Computed values

With r²SCAN shifted to the HSE06 gap, we obtain for NaSb₂F₇·H₂O (P2₁/c) a refractive index at 589 nm (at 17° from a) of 1.62, a refractive index at 589 nm (along b) of 1.65 and a refractive index at 589 nm (at 23° from c) of 1.66.
Calculations on Cs2SrMnBr6 (P-3m1) with r²SCAN+U+rVV10 shifted to the HSE06 gap yield a refractive index at 589 nm (across c) of 1.78 and a refractive index at 589 nm (along c) of 1.80.
With r²SCAN+U shifted to the HSE06 gap, we obtain for MgCoF₆ (R-3) a refractive index at 589 nm (across c) of 1.75 and a refractive index at 589 nm (along c) of 1.76.
With r²SCAN shifted to the HSE06 gap, we obtain for AgHg₂GaF₈ (C2/m) a refractive index at 589 nm (along b) of 1.67, a refractive index at 589 nm (at 8° from c) of 1.70 and a refractive index at 589 nm (nearly perpendicular to the bc plane) of 2.03.
Calculations on Cu₂Mn₃V(PO₄)₆ (P1) with r²SCAN+U shifted to the HSE06 gap yield a refractive index at 589 nm (at 47° from c) of 1.96, a refractive index at 589 nm (at 38° from b) of 2.05 and a refractive index at 589 nm (at 15° from a) of 2.09.
Calculations on Li₄RuTcO₆ (C2) with r²SCAN shifted to the HSE06 gap yield a refractive index at 589 nm (nearly perpendicular to the ab plane) of 2.38, a refractive index at 589 nm (at 8° from a) of 2.63 and a refractive index at 589 nm (at 5° from b) of 3.31.
Calculations on Cs₃GeAsSe₅ (P2₁/c) with r²SCAN+rVV10 shifted to the HSE06 gap yield a refractive index at 589 nm (at 4° from a) of 2.29, a refractive index at 589 nm (along b) of 2.51 and a refractive index at 589 nm (nearly perpendicular to the ab plane) of 2.54.
Calculations on ThOI (R-3m) with r²SCAN+rVV10 shifted to the HSE06 gap yield a refractive index at 589 nm (across c) of 3.05 and a refractive index at 589 nm (along c) of 1.93.
Calculations on Cs2AgP (Cmcm) with r²SCAN+rVV10 shifted to the HSE06 gap yield a refractive index at 589 nm (along a) of 2.57, a refractive index at 589 nm (along b) of 3.39 and a refractive index at 589 nm (along c) of 3.41.
With r²SCAN shifted to the HSE06 gap, we obtain for Ag(BF₄)Cl (P4/nmm) a refractive index at 589 nm (across c) of 1.54 and a refractive index at 589 nm (along c) of 0.57.
Calculations on YbI₂ (ytterbium(II) iodide) (P-3m1) with r²SCAN+rVV10 shifted to the HSE06 gap yield a refractive index at 589 nm (across c) of 2.11 and a refractive index at 589 nm (along c) of 1.97.
Calculations on LiTl₂NbS₄ (Fddd) with r²SCAN+rVV10 shifted to the HSE06 gap yield a refractive index at 589 nm (along a) of 2.63, a refractive index at 589 nm (along b) of 2.65 and a refractive index at 589 nm (along c) of 2.77.
Calculations on CsAuS (Cmcm) with r²SCAN+rVV10 shifted to the HSE06 gap yield a refractive index at 589 nm (along a) of 2.01, a refractive index at 589 nm (along b) of 2.28 and a refractive index at 589 nm (along c) of 2.43.
With r²SCAN shifted to the HSE06 gap, we obtain for ScCmO3 (Pnma) a refractive index at 589 nm (along a) of 2.12, a refractive index at 589 nm (along b) of 2.08 and a refractive index at 589 nm (along c) of 2.13.
With r²SCAN shifted to the HSE06 gap, we obtain for Rb₂BeO₂ (C2/m) a refractive index at 589 nm (at 16° from c) of 1.62, a refractive index at 589 nm (along b) of 1.62 and a refractive index at 589 nm (at 27° from a) of 1.67.
With r²SCAN+rVV10 shifted to the HSE06 gap, we obtain for K2La2PaS6 (C2/m) a refractive index at 589 nm (perpendicular to the ab plane) of 2.07, a refractive index at 589 nm (along a) of 2.69 and a refractive index at 589 nm (along b) of 2.74.